First-principles data

ScGa2RhO6 (P21/m)
functional: r2SCAN
modulus of elasticity in shear: 70 GPa
E: 186 GPa

monoclinic Hg2In8SnSe3S13 (Cm, no. 8)
functional: r²SCAN+rVV10
modulus of elasticity in shear: 23 GPa
E: 61 GPa

Ba3(AsO4)2 (R-3m)
functional: r2SCAN
modulus of elasticity in shear: 36 GPa
E: 94 GPa

tetragonal scandium platinum tin telluride (Sc2Pt2SnTe) (P-4m2, no. 115)
functional: r²SCAN+rVV10
modulus of elasticity in shear: 55 GPa
E: 143 GPa

triclinic hafnium zirconium iodide (HfZrI8) (P-1, no. 2)
functional: r2SCAN
modulus of elasticity in shear: 4 GPa
E: 11 GPa

rhombohedral tantalum carbide (Ta3C) (R-3m, no. 166)
functional: r2SCAN
modulus of elasticity in shear: 53 GPa
E: 147 GPa

tetragonal potassium hafnium nitride (KHf2N3) (I4/mmm, no. 139)
functional: r2SCAN
modulus of elasticity in shear: 65 GPa
E: 172 GPa

orthorhombic BaSr5Fe2Ga2O12 (Amm2, no. 38)
functional: r²SCAN+U
modulus of elasticity in shear: 57 GPa
E: 148 GPa

orthorhombic intermetallic Re3Co (Pmmn, no. 59)
functional: r2SCAN
modulus of elasticity in shear: 170 GPa
E: 441 GPa

PdAuRe2N4 (Pmma)
functional: r2SCAN
modulus of elasticity in shear: 128 GPa
E: 334 GPa

rhombohedral scandium titanium tungsten carbide (ScTi2W4C7) (R-3m, no. 166)
functional: r2SCAN
modulus of elasticity in shear: 218 GPa
E: 533 GPa

orthorhombic TlO(OH) (Cmc21, no. 36)
functional: r²SCAN+rVV10
modulus of elasticity in shear: 26 GPa
E: 70 GPa

rhombohedral Sc7O3N4 (R3m, no. 160)
functional: r2SCAN
modulus of elasticity in shear: 107 GPa
E: 261 GPa

ScCu3 (Pmmn)
functional: r2SCAN
modulus of elasticity in shear: 40 GPa
E: 107 GPa

monoclinic Sr2Fe2GeO7 (P21, no. 4)
functional: r²SCAN+U
modulus of elasticity in shear: 36 GPa
E: 94 GPa

rhombohedral zirconium bismuth phosphide (Zr3Bi2P2) (R-3m, no. 166)
functional: r²SCAN+D4
modulus of elasticity in shear: 18 GPa
E: 49 GPa

rhombohedral strontium iridium oxide (Sr3IrO6) (R-3, no. 148)
functional: r²SCAN+rVV10
modulus of elasticity in shear: 33 GPa
E: 90 GPa

monoclinic magnesium scandium gallium oxide (MgScGaO4) (P2/m, no. 10)
functional: r2SCAN
modulus of elasticity in shear: 75 GPa
E: 197 GPa

Na2LiBa4AgTe4F4 (P-4m2)
functional: r²SCAN+rVV10
modulus of elasticity in shear: 23 GPa
E: 58 GPa

trigonal cobalt nickel copper telluride (Co3Ni2CuTe2) (P3m1, no. 156)
functional: r2SCAN
modulus of elasticity in shear: 13 GPa
E: 37 GPa

tetragonal praseodymium rhodium boride (PrRh4B4) (P42/nmc, no. 137)
functional: r2SCAN
modulus of elasticity in shear: 99 GPa
E: 260 GPa

orthorhombic yttrium silicide (Y3Si2) (Cmmm, no. 65)
functional: r2SCAN
modulus of elasticity in shear: 56 GPa
E: 133 GPa

TaMoGeB2 (Pmmn)
functional: r2SCAN
modulus of elasticity in shear: 161 GPa
E: 392 GPa

orthorhombic yttrium nickel oxide (Y2Ni2O7) (Imma, no. 74)
functional: r2SCAN
modulus of elasticity in shear: 115 GPa
E: 291 GPa

4H-tin disulfide (P63mc, no. 186)
functional: r²SCAN+rVV10
modulus of elasticity in shear: 23 GPa
E: 57 GPa

hexagonal lithium barium copper arsenide (Li3Ba4CuAs4) (P63/mmc, no. 194)
functional: r2SCAN
modulus of elasticity in shear: 31 GPa
E: 75 GPa

cubic GeS2 (germanium disulfide) (Fd-3m, no. 227)
functional: r²SCAN+rVV10
modulus of elasticity in shear: 41 GPa
E: 102 GPa
lab value: GeS2 (amorphous): shear modulus 8.9 GPa, Young's modulus 20 GPa

orthorhombic barium cadmium sulfide (BaCdS2) (Pnma, no. 62)
functional: r²SCAN+rVV10
modulus of elasticity in shear: 23 GPa
E: 60 GPa

hexagonal cesium hafnium nitride (CsHf3N4) (P-6m2, no. 187)
functional: r2SCAN
modulus of elasticity in shear: 90 GPa
E: 227 GPa

orthorhombic intermetallic PdAl3 (Cmcm, no. 63)
functional: PBEsol
modulus of elasticity in shear: 34 GPa
E: 92 GPa

tetragonal barium cobalt silicide (BaCoSi) (P4/nmm, no. 129)
functional: r2SCAN
modulus of elasticity in shear: 17 GPa
E: 43 GPa

cubic silver aluminum sulfide (AgAl5S8) (F-43m, no. 216)
functional: r2SCAN
modulus of elasticity in shear: 37 GPa
E: 97 GPa